Computed values

Cd2SiO4 (space group I-42d, no. 122), with the lattice vectors of Zn2SiO4 / DFT-PBE / average nearest-neighbor distance 1.758 Å / mean distance d_avg of the 4 nearest atoms from the Cd site 2.119 Å